DFT results

SrAg$_{2}$Al$_{2}$ (I4/mmm, tetragonal)
functional: PET-MAD-S 1.6 (machine-learned potential)
second-order elastic constant C$_{44}$: 24.67 GPa
Poisson's ratio (Voigt–Reuss–Hill average): 0.325
polycrystalline longitudinal elastic wave velocity v$_{l}$: 4.116 km/s
v$_{t}$ (polycrystal): 2.095 km/s
Θ$_{D}$ (elastic): 248.5 K

VAl$_{2}$F$_{4}$ (I4/mmm, tetragonal)
functional: MACE-MPA-0 (machine-learned potential)
second-order elastic constant C$_{44}$: 19.06 GPa
Poisson's ratio (Voigt–Reuss–Hill average): 0.293
polycrystalline longitudinal elastic wave velocity v$_{l}$: 6.136 km/s
v$_{t}$ (polycrystal): 3.321 km/s
Θ$_{D}$ (elastic): 420.3 K

LiCd$_{2}$InTe$_{4}$ (I-42m, tetragonal)
functional: PET-MAD-S 1.6+D3(BJ) (machine-learned potential)
second-order elastic constant C$_{44}$: 18.68 GPa
Poisson's ratio (Voigt–Reuss–Hill average): 0.331
polycrystalline longitudinal elastic wave velocity v$_{l}$: 3.048 km/s
v$_{t}$ (polycrystal): 1.532 km/s
Θ$_{D}$ (elastic): 159.0 K

ordered CsSr$_{0.5}$Ca$_{0.5}$H$_{3}$ (Fm-3m, cubic)
functional: PBEsol
second-order elastic constant C$_{44}$: 15.84 GPa
Poisson's ratio (Voigt–Reuss–Hill average): 0.194
polycrystalline longitudinal elastic wave velocity v$_{l}$: 3.790 km/s
v$_{t}$ (polycrystal): 2.336 km/s
Θ$_{D}$ (elastic): 281.1 K

LaZnAl$_{2}$Si (I4mm, tetragonal)
functional: MACE-MPA-0 (machine-learned potential)
second-order elastic constant C$_{44}$: 45.55 GPa
Poisson's ratio (Voigt–Reuss–Hill average): 0.289
polycrystalline longitudinal elastic wave velocity v$_{l}$: 5.398 km/s
v$_{t}$ (polycrystal): 2.940 km/s
Θ$_{D}$ (elastic): 361.7 K

NaCa2InBr6 (R3)
functional: HSE06
second-order elastic constant C$_{44}$: 10.00 GPa
Poisson's ratio (Voigt–Reuss–Hill average): 0.332
polycrystalline longitudinal elastic wave velocity v$_{l}$: 3.033 km/s
v$_{t}$ (polycrystal): 1.522 km/s
Θ$_{D}$ (elastic): 156.9 K

NaAgS (P4/nmm)
functional: MACE-MPA-0 (machine-learned potential)
second-order elastic constant C$_{44}$: 18.98 GPa
Poisson's ratio (Voigt–Reuss–Hill average): 0.286
polycrystalline longitudinal elastic wave velocity v$_{l}$: 3.925 km/s
v$_{t}$ (polycrystal): 2.147 km/s
Θ$_{D}$ (elastic): 261.5 K

GaB$_{3}$As$_{3}$Sb (P3m1, trigonal)
functional: PBEsol
second-order elastic constant C$_{44}$: 64.91 GPa
Poisson's ratio (Voigt–Reuss–Hill average): 0.214
empirically predicted hardness H$_{V}$: 11.10 GPa
polycrystalline longitudinal elastic wave velocity v$_{l}$: 6.020 km/s
v$_{t}$ (polycrystal): 3.631 km/s
Θ$_{D}$ (elastic): 467.6 K

YHfPt$_{4}$Ge$_{2}$ (P-6m2, hexagonal)
functional: PET-OMat-S (machine-learned potential)
second-order elastic constant C$_{44}$: 59.15 GPa
Poisson's ratio (Voigt–Reuss–Hill average): 0.350
polycrystalline longitudinal elastic wave velocity v$_{l}$: 4.066 km/s
v$_{t}$ (polycrystal): 1.955 km/s
Θ$_{D}$ (elastic): 248.7 K

CaVNiAs$_{2}$ (I-4m2, tetragonal)
functional: MACE-MPA-0 (machine-learned potential)
second-order elastic constant C$_{44}$: 17.51 GPa
Poisson's ratio (Voigt–Reuss–Hill average): 0.330
polycrystalline longitudinal elastic wave velocity v$_{l}$: 4.002 km/s
v$_{t}$ (polycrystal): 2.016 km/s
Θ$_{D}$ (elastic): 255.4 K

RbK4AgSb2 (R-3m)
functional: SevenNet-0+D3(BJ) (machine-learned potential)
second-order elastic constant C$_{44}$: 5.44 GPa
Poisson's ratio (Voigt–Reuss–Hill average): 0.305

Ag$_{2}$TeI$_{6}$ (P-31m, trigonal)
functional: MACE-MPA-0+D3(BJ) (machine-learned potential)
second-order elastic constant C$_{44}$: 3.79 GPa
Poisson's ratio (Voigt–Reuss–Hill average): 0.307

Au$_{3}$NbTe$_{4}$ (P-43m, cubic)
functional: PBEsol
second-order elastic constant C$_{44}$: 15.82 GPa
Poisson's ratio (Voigt–Reuss–Hill average): 0.261
polycrystalline longitudinal elastic wave velocity v$_{l}$: 2.562 km/s
v$_{t}$ (polycrystal): 1.456 km/s
Θ$_{D}$ (elastic): 155.6 K

W$_{4}$Nb$_{7}$Mo (I4/mmm, tetragonal)
functional: SevenNet-l3i5 (machine-learned potential)
second-order elastic constant C$_{44}$: 37.28 GPa
Poisson's ratio (Voigt–Reuss–Hill average): 0.412
polycrystalline longitudinal elastic wave velocity v$_{l}$: 4.863 km/s
v$_{t}$ (polycrystal): 1.877 km/s
Θ$_{D}$ (elastic): 245.1 K

CaLa$_{2}$O$_{4}$ (Fd-3m, cubic)
functional: PBEsol
second-order elastic constant C$_{44}$: 40.25 GPa
Poisson's ratio (Voigt–Reuss–Hill average): 0.333
polycrystalline longitudinal elastic wave velocity v$_{l}$: 5.394 km/s
v$_{t}$ (polycrystal): 2.696 km/s
Θ$_{D}$ (elastic): 342.3 K

Rb2LiOCl (P4/mmm)
functional: PET-MAD-S 1.6 (machine-learned potential)
second-order elastic constant C$_{44}$: 9.96 GPa
Poisson's ratio (Voigt–Reuss–Hill average): 0.269
polycrystalline longitudinal elastic wave velocity v$_{l}$: 3.961 km/s
v$_{t}$ (polycrystal): 2.227 km/s
Θ$_{D}$ (elastic): 256.4 K

K2PRb (Fm-3m, cubic)
functional: LDA
second-order elastic constant C$_{44}$: 16.79 GPa
Poisson's ratio (Voigt–Reuss–Hill average): 0.263
polycrystalline longitudinal elastic wave velocity v$_{l}$: 3.568 km/s
v$_{t}$ (polycrystal): 2.024 km/s
Θ$_{D}$ (elastic): 217.6 K

Ti6AuTe2 (P-62m)
functional: PBEsol
second-order elastic constant C$_{44}$: 52.90 GPa
Poisson's ratio (Voigt–Reuss–Hill average): 0.328
polycrystalline longitudinal elastic wave velocity v$_{l}$: 5.110 km/s
v$_{t}$ (polycrystal): 2.585 km/s
Θ$_{D}$ (elastic): 330.0 K

NiAu$_{2}$In$_{4}$ (R-3m, rhombohedral)
functional: PET-OMat-S (machine-learned potential)
second-order elastic constant C$_{44}$: 26.20 GPa
Poisson's ratio (Voigt–Reuss–Hill average): 0.392
polycrystalline longitudinal elastic wave velocity v$_{l}$: 2.924 km/s
v$_{t}$ (polycrystal): 1.231 km/s
Θ$_{D}$ (elastic): 147.2 K

CaTiPt$_{2}$Ga (I-4m2, tetragonal)
functional: PET-MAD-S 1.6 (machine-learned potential)
second-order elastic constant C$_{44}$: 39.93 GPa
Poisson's ratio (Voigt–Reuss–Hill average): 0.357
polycrystalline longitudinal elastic wave velocity v$_{l}$: 4.140 km/s
v$_{t}$ (polycrystal): 1.952 km/s
Θ$_{D}$ (elastic): 244.2 K

Ca$_{3}$Mg (P6$_{3}$/mmc, hexagonal)
functional: PET-OMAD-S (machine-learned potential)
second-order elastic constant C$_{44}$: 6.39 GPa
Γ-point frequency of the computational cell's topmost phonon branch: 187.2 cm^-1
ΔH$_{mix}$ from the P63/mmc end members Mg and Ca: -22.29 meV atom⁻¹
Poisson's ratio (Voigt–Reuss–Hill average): 0.324
polycrystalline longitudinal elastic wave velocity v$_{l}$: 4.233 km/s
v$_{t}$ (polycrystal): 2.161 km/s

CaZnPH (R-3m, rhombohedral)
functional: SevenNet-l3i5 (machine-learned potential)
second-order elastic constant C$_{44}$: 33.27 GPa
Poisson's ratio (Voigt–Reuss–Hill average): 0.246
polycrystalline longitudinal elastic wave velocity v$_{l}$: 5.712 km/s
v$_{t}$ (polycrystal): 3.316 km/s
Θ$_{D}$ (elastic): 425.6 K

LiBaGaSb$_{2}$ (I-4m2, tetragonal)
functional: PBEsol
second-order elastic constant C$_{44}$: 15.50 GPa
Poisson's ratio (Voigt–Reuss–Hill average): 0.305
polycrystalline longitudinal elastic wave velocity v$_{l}$: 3.364 km/s
v$_{t}$ (polycrystal): 1.781 km/s
Θ$_{D}$ (elastic): 197.4 K

HfRuVSi$_{2}$ (I-4m2, tetragonal)
functional: HISS
remark: doubtful
second-order elastic constant C$_{44}$: 105.8 GPa
Poisson's ratio (Voigt–Reuss–Hill average): 0.301
polycrystalline longitudinal elastic wave velocity v$_{l}$: 6.056 km/s
v$_{t}$ (polycrystal): 3.233 km/s
Θ$_{D}$ (elastic): 434.2 K